Simulation summary

hexagonal Cd₅(AsO₄)₃Cl (space group P6₃/m, No. 176) was studied in r2SCAN shifted to the HSE06 gap, where its ordinary refractive index at 589 nm equals 1.92 and its refractive index along the c axis at 589 nm equals 1.90. Within r2SCAN meta-GGA, orthorhombic intermetallic Sc₅Co₂In₄ (space group Pbam, No. 55) is found to have an unscreened plasma frequency of 2.65 eV, a Fermi velocity vF (rms) of 3.34 ×10⁵ m/s, an interconnect figure of merit ρλ of 25.6 ×10⁻¹⁶ Ω m², a lowest Drude plasma frequency of 1.67 eV, a largest principal value of ωp of 3.54 eV and a ρλ product along the best axis of 16.9 ×10⁻¹⁶ Ω m². Within r2SCAN meta-GGA, Pt2NbGa (space group P63/mmc) is found to have an absolute value of eQV_zz/h at the gallium nucleus of 48.7 MHz and a highest NQR transition frequency for Ga of 24.4 MHz. orthorhombic strontium zirconium nitride SrZr₅N₇ (space group Cmcm, No. 63) was studied in HSE06 hybrid DFT, where its calculated bandgap equals 0.0 eV. Within r2SCAN+rVV10, hexagonal intermetallic Ba₂Ni (space group P6₃mc, No. 186) is found to have a principal EFG component Vzz at the Ni site of -0.20 ×10²¹ V/m², a Ni quadrupolar asymmetry parameter ηQ of 0.00, an absolute value of eQV_zz/h at the nickel nucleus of 0.790 MHz and a highest NQR transition frequency for Ni of 0.395 MHz. Within r2SCAN meta-GGA, cubic calcium palladium platinum hydride Ca₂PdPtH₆ (space group Fm-3m, No. 225) is found to have a calculated energy gap including spin-orbit interaction of 0.00 eV. Within r2SCAN+rVV10, monoclinic intermetallic Sr₆IrPd (space group C2/m, No. 12) is found to have an ε″ (interband, 0.5 eV) of 47, an ε″ (interband, 0.75 eV) of 34, an ε″ (interband, 1 eV) of 26, an ε″ (interband, 1.25 eV) of 19, an ε″ (interband, 1.5 eV) of 14 and an ε″ (interband, 2 eV) of 8.9. Within r2SCAN meta-GGA, cubic iron triantimonide (space group Im-3, No. 204) is found to have a magnetic moment per atom of 0.0 μB/atom.